First-principles data

Calculations on a Zn atom (bonded to 4 O; 3.40 Å from the defect) at an O vacancy (charge +2; the missing O was bonded to 4 Zn; nearest metals Zn at 2.1 Å, Zn at 2.4 Å, Zn at 2.6 Å, Zn at 3.0 Å and Ga at 3.2 Å) in amorphous Ga-Zn oxide (Ga:Zn = 1:5) with LAK on r2SCAN geometries (remark: such values missed their lab check; a learned potential made the glass; includes a lasting rearrangement of the glass) yield a C_Q(⁶⁷Zn) of 30.1 MHz.
Calculations on the reaction Sr-O + H2 → Sr-H + H-O of one molecule with one Sr-O bond in a-SrTiO₃ (one representative site: d(Sr–O) = 2.36 Å, attacked Sr neighbors 8 O, leaving O neighbors 1 Ti + 3 Sr, ∠Sr–O–X = 102°, 110°, 118° from this bond) with transition-state theory on r2SCAN+rVV10 (remark: not checked against measurements; a learned potential made the glass; other bonds change too; reducing the cations instead may be far more favourable; includes the molecule's move from another atom, where it may react more easily; the attacked bond doesn't fully break; no tunnelling or back reaction) yield a base-10 logarithm of the ZPE-inclusive rate prefactor in s⁻¹ at 25 °C of 11.6, a base-10 logarithm of the ZPE-inclusive rate prefactor in s⁻¹ at 400 °C of 11.8 and a base-10 logarithm of the ZPE-inclusive rate prefactor in s⁻¹ at 900 °C of 11.8.
With r²SCAN, we obtain for one excess Si atom in tantalum mononitride (TaN) (space group P-6m2, no. 187) (on a N site, having kicked out the N atom) a q_Bader(Si) of -0.02 e, a local magnetic moment on Si of 0 μB, a trace of the relaxation volume tensor of 21.1 Å^3 and a d_min(Si-N) of 1.78 angstrom.
Calculations on the Cr interstitial (Crᵢ) in 4H-silicon carbide (4H, q = +1, 1 unpaired spin(s)) with r²SCAN yield an on-site force constant of Cr along the softest direction of 22.0 eV/Å², an intermediate principal on-site spring constant k_mid of chromium of 32.2 eV/Å² and an on-site IFC of Cr (stiffest axis) of 32.2 eV/Å².
Calculations on dmap adsorbed on Ni/Si-terminated NiSi(111) precovered with 13.0 Si per nm² (1.54 nm² cell, dmap: 1-dimethylamino-2-propoxide) with rev-vdW-DF2 (remark: this method missed its lab check on clean surfaces; the search may have missed a lower arrangement of the layer) yield a formation energy w.r.t. CH₄(g) + H₂O(g) + NH₃(g) + H₂(g) of 2.82 eV.
Calculations on scandium trialuminide (Al₃Sc) (space group Pm-3m, no. 221) (L1_2 structure, uniaxial tension along [221], all other stress components relaxed) with r²SCAN yield an elastic strain energy per atom under a tensile strain of 15% of 132.6 meV/atom, an elastic strain energy per atom under a tensile strain of 17.5% of 163.9 meV/atom, an elastic strain energy per atom under a tensile strain of 20% of 195.2 meV/atom and an elastic strain energy per atom under a tensile strain of 22.5% of 210.3 meV/atom.
Calculations on the aqueous oxidation of the Si-Si bond of SiH2-Si on an edge of a ten-atom cage cut from silicon and capped with H, as on a (100) face (a cluster model of silicon) by H2O2 with NH3 (3 further explicit waters, etchant at 1 mol/L, its parts already together, multistep oxidation) with ωB97M-V/SMD//B3LYP-D4 (remark: this method missed its lab check; the change with temperature is unreliable) yield a Gibbs free energy of activation ΔG‡ at 80 °C for the greatest climb from the reactants or any previously reached minimum of 94.0 kJ/mol and a common logarithm of the transition-state theory (TST) rate per bond per second with 1 molar pre-associated etchant at 80 °C of -1.0.
Calculations on the gas-phase dissociative electron attachment e⁻ + MgCp(NHtBu) → MgCp + NHtBu⁻ with ωB97M-V//ωB97X-D3(BJ) (remark: not checked against measurements) yield a thermodynamic energy threshold E_thr at 0 K of 2.66 eV.
With r2SCAN ΔSCF on r2SCAN+rVV10 geometries, we obtain for a C atom (in C5H6HfO; bonded to H, 2 C and Hf; one of 5 alike) of the adsorbed product of the step (O)2Hf(C5H5)(NMe2)* + H2O → (O)2Hf(C5H5)(OH)* + HNMe2 (earlier: HfCp(NMe2)3 binds at O-H and loses NMe2 as HNMe2, then the grafted group loses NMe2 as HNMe2 to another O-H) on hydroxylated monoclinic HfO2(-111), with 2.3 terminal OH and 2.3 bridging OH per nm² (coverage 0.76 per nm²) (remark: not checked against measurements; the product may have lower forms) a C 1s chemical shift ΔE_b against C with H, 2 C and Hf neighbours in HfCp(NMe2)3 vapour of -0.19 eV.
With HSE06, we obtain for an interstitial C defect in the near-interface region of a SiO₂/4H-SiC(1-100) stack (located 0.6 Å from interface 2 within a-SiO₂, at q = +2 bonded to 1 C + 1 O, at q = -2 bonded to 1 C + 2 Si) (remark: one site in one model; this method missed its lab check; includes rebonding) a vertical (+1 → 0) level relative to the valence band maximum of 4H-SiC of 2.58 eV, an ionic relaxation energy in charge state 0 after a vertical transition from charge state +1 of 1.01 eV, a vertical (0 → +1) level relative to the valence band maximum of 4H-SiC of 0.01 eV, an ionic relaxation energy in charge state +1 after a vertical transition from charge state 0 of 1.56 eV and an offset ΔQ of the potential energy minima in the configuration coordinate diagram, +1/0 of 6.7 amu^½ Å.
With optB86b-vdW on r2SCAN geometries, we obtain for Tiᵢ diffusion in niobium monocarbide (NbC) (space group Fm-3m, no. 225) (remark: not checked against measurements) a migration barrier in all three dimensions of 0.69 eV and a formation energy of the highest transition state for Ti migration, referenced to bulk Ti of 8.08 eV.
Calculations on fluorine ingress at the Si/Ti-terminated (210) face of TiSi (axes b < c < a, 1.0 F atoms/nm², from its most stable site on the surface to that up to 2.15 Å deep) with BEEF-vdW + harmonic transition-state theory on rescaled rev-vdW-DF2 geometries and vibrations (remark: not checked against measurements) yield a rate constant at 200 °C expressed as log₁₀(k/s⁻¹) of -23.5, a rate constant at 300 °C expressed as log₁₀(k/s⁻¹) of -17.3 and a rate constant at 400 °C expressed as log₁₀(k/s⁻¹) of -12.9.
With r2SCAN+rVV10//rev-vdW-DF2, we obtain for the reaction MoO2(acac)2* → MoO2(acac)* + acac* on Mo(321) precovered with 9.0 NH per nm² (1.67 nm² cell, acac: acetylacetonate) (remark: the same calculation in rev-vdW-DF2 missed its lab check on clean surfaces' barriers; the barrier may be far too high, as the path may not begin at the reactant's lowest pose; the surface itself rearranges; the layer rearranges into a higher form than its reference, and a lower one may exist; the search may have missed a lower arrangement of the layer; any barrier to entering the layer is left out; only an estimate, as no saddle converged) a TS energy vs. gas-phase reactant of -3.00 eV.
With r2SCAN+rVV10, we obtain for a vacuum-separated ZrO₂ (-111) slab containing 6 cation layers and constructed from the monoclinic structure (space group P21/c) (bare 2×1 supercell of 89 Å² with 1 Si substituting for Zr, dopants at mid-film) (remark: not checked against measurements) a layer-resolved mean bond-vector change on doping, cation layer 1 from either surface, face-averaged of 0.06 angstrom, a layer-resolved mean bond-vector change on doping, cation layer 2 from either surface, face-averaged of 0.08 angstrom and a layer-resolved mean bond-vector change on doping, cation layer 3 from either surface, face-averaged of 0.16 angstrom.
Calculations on an O atom (neighbours Ga at 1.85 Å (which has 4 O), Ga at 1.86 Å (4 O), In at 2.14 Å (5 O)) in amorphous InGaZnO4 of low density (5.24 g/cm³) (defect-free, quenched sample 7, 1 eV broadening, energy scale calibrated to ZnO's measured peak) with r2SCAN with half a core hole (remark: not checked against measurements; a learned potential made the glass) yield a X-ray absorption cross-section σ at O K-edge peak 1 of 2 of 1.15 Mb and an O K-edge absorption cross section at the 2nd of 2 peaks of 0.99 Mb.
With DD-RSH-CAM, we obtain for Ni at the Li position (Ni_Li) in LiNbO3-type lithium tantalate (remark: this charge state isn't settled) a r_min(Ni–O), charge state q = -1 of 2.01 angstrom and an off-center displacement of Ni (charge state -1) of 0.57 angstrom.
Calculations on a freestanding 1.14-nm-thick (110)-oriented thin film of copper (Cu) (space group Fm-3m, no. 225) (slab of 9 atomic layers, ordered F adlayer (5.5 atoms/nm²) on the top surface, 300 K, transport along [001]) with PBEsol on rescaled r2SCAN geometries (remark: not checked against measurements) yield a ballistic conductance per unit width for a Fermi level shift of -0.2 eV of 10.3 G₀/nm, a ballistic conductance per unit width for a Fermi level shift of -0.1 eV of 10.9 G₀/nm, a ballistic conductance per unit width for a Fermi level shift of +0.1 eV of 11.4 G₀/nm and a ballistic conductance per unit width for a Fermi level shift of +0.2 eV of 11.5 G₀/nm.
With HSE06 (relaxed in HSE06), we obtain for interstitial O in amorphous In-Ga oxide (In:Ga = 2:1) (at a site where it rests at charge 0 as a peroxide ion, with O bonded to Ga at 2.14 Å, In at 2.24 Å, In at 2.44 Å, and O bonded to Ga at 2.05 Å, In at 2.23 Å, In at 2.40 Å, In at 2.63 Å, Fermi level at the conduction band minimum, against ½O2) (remark: a learned potential made the glass; not checked against measurements, and a related check on crystals missed; one site in one model; a lower form of another sort isn't counted) a formation energy in charge state -1 of 0.16 eV.
With binary-encounter-Bethe (BEB) theory on G0W0 levels//ωB97X-D3(BJ), we obtain for gaseous GaCl3(NHMe2) (name: trichloro(dimethylamine)gallium) (remark: not checked against measurements) a 12 eV total electron ionisation (EI) cross-section of 0.408 Å², a 15 eV total electron ionisation (EI) cross-section of 2.88 Å², a 20 eV total electron ionisation (EI) cross-section of 7.69 Å², a 30 eV total electron ionisation (EI) cross-section of 14.4 Å², a 50 eV total electron ionisation (EI) cross-section of 19.8 Å² and a 70 eV total electron ionisation (EI) cross-section of 20.9 Å².
With PBEsol ΔSCF on HSE06 geometries, we obtain for a Hf atom (bonded to 7 O at 1.96 to 2.40 Å; 0.3 Å into the amorphous SiO2 from the SiO2/HfO2 interface nearest the channel's lower face) in a stack of HfO₂/SiO₂/Si₀.₅Ge₀.₅(001) (channel strained to Si) (remark: atoms' shifts narrowly missed their lab check; one small model of the interface; the alloy is an ordered stand-in; a final state kept from drawing electrons into an empty level; the frozen core made Hf's shifts 21% too large in test molecules; includes this model's interface dipole) a Hf 4f chemical shift from the average binding energy in the bulk-like region of the amorphous HfO₂ of 0.05 eV, an initial-state Hf 4f core-level shift with respect to the average line position inside the a-HfO₂ of -0.12 eV and a Hf 4f binding-energy shift due to final-state effects (reference: average line inside the amorphous HfO₂ film) of 0.17 eV.
Calculations on an N atom (in C6H18N3Sn; bonded to 2 C and Sn) of reacted Sn(NMe2)4 (split into C6H18N3Sn (on Al) and C2H6N (on Al)) on bare Al(111) surface (surface coverage 0.91 nm⁻²) with RPBE ΔSCF on r2SCAN+rVV10 geometries (remark: not checked against measurements; other products may be lower; the hole is probably overscreened in this small cell; a charge-transfer final state, so the main line may lie higher) yield a Fermi-referenced nitrogen 1s binding energy plus the adsorbate-free surface's work function, minus the 1s binding energy of nitrogen bonded to 2 C and Sn in gaseous Sn(NMe2)4 of -1.61 eV.
Calculations on a pair made of Al at the B position and a B-on-N antisite defect (Al_B–B_N) in h-boron nitride (space group P6₃/mmc, no. 194) (at the measured lattice, charge +3, spin 1/2, about Cs symmetry, nucleus: Al with 3 N at 1.98 to 1.99 Å and 1 B at 2.13 Å, part of the defect, 2.13 Å from the atom with the most spin) with HSE06 (remark: the isotropic part lacks core polarization) yield an isotropic hyperfine parameter a for ²⁷Al of 180 MHz and a ²⁷Al dipolar hyperfine coupling b (A_∥ = a_iso + 2b) of 6.07 MHz.
Calculations on Ti at the Σ3 (112)[1-10] symmetric tilt grain boundary (coherent twin) in bcc W (substituting for W, 2.71 solute atoms per nm²) with PBEsol + Landauer transport (remark: the same calculation in r2SCAN missed its lab check on pure metals' clean boundaries; the solute hardly binds there; the solute's site lies off the boundary plane; may not be converged) yield an excess specific resistance relative to the clean boundary of 0.114 fΩ m², a specific resistance (resistance × area) of 1.08 fΩ m², a mean reflection coefficient for electrons of 49.8 % and a Landauer conductance per unit cross-sectional area of 0.4622 ×10¹⁵ S/m².
With PBEsol, we obtain for interstitial N diffusion along the (101) twin boundary in C54-type TiSi₂ (in the a<b<c setting) (remark: not checked against measurements) a migration energy barrier in the [010] direction of 1.63 eV, a migration energy barrier in the [-101] direction of 1.53 eV, a migration barrier along the easiest direction, referenced to bulk of 0.72 eV and a migration barrier in the easiest direction minus the bulk's, plus the segregation energy of 0.15 eV.